Calculations on Ga substituting for Se in AgSe2NbO7 (space group Cmcm) (1 in 8) with HSE06+D3(BJ) (remark: doubtful: it includes the strain energy of another functional's geometry) yield a substitution energy of -0.60 eV.
With WC, we obtain for In5AlN4As2 (space group P3m1) a density of states within about 0.4 eV of the Fermi level of 0.162 states/eV per atom.
Calculations on K substituting for Rb in vacancy-ordered double perovskite Rb2PtCl6 (space group Fm-3m) (1 in 8) with GW (G₀W₀@r²SCAN) yield a computed widest gap near the Fermi level of 4.380 eV and a computed gap between filled and empty levels of 4.380 eV.
Calculations on V₂CuGa (space group P2₁/m) with LDA (remark: doubtful: it includes the strain energy of another functional's geometry) yield an energy of formation of -0.10 eV/atom.
With optB86b-vdW, we obtain for Hf₆GaSb₂ (space group P-62m) (remark: doubtful: it includes the strain energy of another functional's geometry) an energy of formation of -0.50 eV/atom.
With HSE06, we obtain for the point defect Ag_V in CaV₂O₅ (space group P2₁/m) (1 in every 8 substituted) a mean distance from the doped site to its nearest neighbour of 2.086 Å and a change in volume per atom of 1.840 %.
Calculations on Cl substituting for Se (3-fold site) in Cr4SbSe8 (space group R-3m) (1 in 16) with HSE06 yield a net spin moment of the cell of 23.16 μB and a largest spin moment on one atom of 3.213 μB.
With GGA-PBEsol, we obtain for the (010) surface plane of La₆GeSe₅ (space group C2/m) (6.4 Å slab) a density of states within about 0.2 eV of the Fermi level of 0.424 states/eV per atom.
Calculations on Ba₂LaRuS₆ (space group Fm-3m) with GGA-PBEsol (remark: not the ground state) yield a density of states within about 0.4 eV of the Fermi level of 0.747 states/eV per atom, a spin polarisation near the Fermi level of -14.98 % and a largest spin moment on one atom of 1.183 μB.
With MACE-MPA-0 (machine-learned potential), we obtain for the point defect Cr_Nb in A15 Nb₃Al (1 in every 24 substituted) a substitution energy of 0.50 eV.
With LDA, we obtain for a sheet of CdGeBr4 (space group C2/m) (1 layer) an ionization energy of 6.67 eV.
With SevenNet-0 (machine-learned potential), we obtain for WPd3 (space group Pmmn) a bulk modulus of 210 GPa.